Calculated properties

Compound, Space group, System, Theory, Result
Mg₂CdHgS₂Se₂, No. 25, biaxially strained by -1.5% in the (010) plane, r²SCAN, energy difference ΔE with respect to the unstrained lattice 2.972 meV per atom; mean in-plane stress (negative in compression) -1.221 GPa
BaSrScNbO₆, No. 8, biaxially strained by +0.5% in the (001) plane, GGA-PBEsol, energy difference ΔE with respect to the unstrained lattice 0.611 meV per atom; mean in-plane stress (negative in compression) 1.459 GPa
Sc₅C₃N, No. 186, +3% [0001]/[1-100] shear strain, GGA-PBEsol, energy difference ΔE with respect to the unstrained lattice 0.865 meV per atom; shearing stress 0.970 GPa
rock-salt MgO, -, "biaxially strained by +3.6% in the (110) plane, cell otherwise fixed", rigid-ion Morse (force field), energy difference ΔE with respect to the unstrained lattice 28.17 meV per atom; mean in-plane stress (negative in compression) 12.06 GPa
β-Mg₂Si, -, biaxially strained by +3% in the (110) plane, WC, energy difference ΔE with respect to the unstrained lattice 14.28 meV per atom; mean in-plane stress (negative in compression) 3.452 GPa
GaAlInB₂N₅, No. 8, "biaxially strained by -2.4% in the (001) plane, cell otherwise fixed", r²SCAN, energy difference ΔE with respect to the unstrained lattice 19.25 meV per atom; mean in-plane stress (negative in compression) -14.35 GPa
1:2 ordered perovskite Ba₃CaTa₂O₉, -, +1.5% [1-100]/[11-20] shear strain, CHGNet 0.3.0 (machine-learned potential), energy difference ΔE with respect to the unstrained lattice 0.553 meV per atom; shearing stress 0.783 GPa
SrPb3S4, R-3m, +0.5% uniaxial strain along [1-100], GGA-PBEsol, energy difference ΔE with respect to the unstrained lattice 0.129 meV per atom; tension-positive uniaxial stress 0.319 GPa
MgCdZnS3, P3m1, -2.4% biaxial strain in the (0001) plane, r²SCAN, energy difference ΔE with respect to the unstrained lattice 9.746 meV per atom; mean in-plane stress (negative in compression) -2.862 GPa
Sr₂OI₂, No. 72, "biaxially strained by +2% in the (100) plane, cell otherwise fixed", r²SCAN, energy difference ΔE with respect to the unstrained lattice 5.635 meV per atom; mean in-plane stress (negative in compression) 1.337 GPa
3R-WS₂, -, "ε_[1-100] = -1.2%, uniaxial", rev-vdW-DF2, energy difference ΔE with respect to the unstrained lattice 1.960 meV per atom; tension-positive uniaxial stress -2.822 GPa
α-Ga2O3, R-3c, +1% biaxial strain in the (10-10) plane, GFN1-xTB (tight binding), energy difference ΔE with respect to the unstrained lattice 1.009 meV per atom; mean in-plane stress (negative in compression) 1.369 GPa
LiSO3F, C2/m, -1.5% biaxial strain in the (001) plane, r²SCAN+D3(BJ), energy difference ΔE with respect to the unstrained lattice 1.054 meV per atom; mean in-plane stress (negative in compression) -0.923 GPa
TaNiGa, F-43m, +2% biaxial strain in the (001) plane, MS-PBEl, energy difference ΔE with respect to the unstrained lattice 11.96 meV per atom; mean in-plane stress (negative in compression) 6.149 GPa
skippenite (Bi2Se2Te), R-3m, +1.5% biaxial strain in the (0001) plane, rVV10, energy difference ΔE with respect to the unstrained lattice 3.009 meV per atom; mean in-plane stress (negative in compression) 0.995 GPa
MgZnTe₂, No. 26, biaxially strained by +1.2% in the (100) plane, GGA-PBEsol, energy difference ΔE with respect to the unstrained lattice 2.023 meV per atom; mean in-plane stress (negative in compression) 0.884 GPa
Al₂PSb, No. 26, "[001] axis strained by +2.4%, remaining dimensions unchanged", GGA-PBEsol, energy difference ΔE with respect to the unstrained lattice 5.886 meV per atom; tension-positive uniaxial stress 3.170 GPa
Ba₂HgO₂Br₂, No. 12, "ε_[001] = +1.2%, uniaxial", r²SCAN, energy difference ΔE with respect to the unstrained lattice 0.494 meV per atom; tension-positive uniaxial stress 0.491 GPa
ZrRu2Sn, Fm-3m, +1% biaxial strain in the (001) plane, HISS, energy difference ΔE with respect to the unstrained lattice 4.615 meV per atom; mean in-plane stress (negative in compression) 4.476 GPa
WMo₂S₄Te₂, No. 8, "ε_[010] = +1%, uniaxial", r²SCAN+D3(BJ), energy difference ΔE with respect to the unstrained lattice 1.122 meV per atom; tension-positive uniaxial stress 1.732 GPa
InGaNAs, No. 160, biaxially strained by -3% in the (0001) plane, r²SCAN, energy difference ΔE with respect to the unstrained lattice 19.98 meV per atom; mean in-plane stress (negative in compression) -5.835 GPa
Pb₂Ge₂STe₃, No. 160, biaxially strained by +1.2% in the (0001) plane, PET-OMat-S (machine-learned potential), energy difference ΔE with respect to the unstrained lattice 1.582 meV per atom; mean in-plane stress (negative in compression) 0.665 GPa
CdHg₅S₂Se₄, No. 1, biaxially strained by -1% in the (001) plane, r²SCAN, energy difference ΔE with respect to the unstrained lattice 1.288 meV per atom; mean in-plane stress (negative in compression) -0.732 GPa
CsInBr3, Imm2, -1.5% biaxial strain in the (001) plane, SevenNet-0 (machine-learned potential), energy difference ΔE with respect to the unstrained lattice 0.946 meV per atom; mean in-plane stress (negative in compression) -0.229 GPa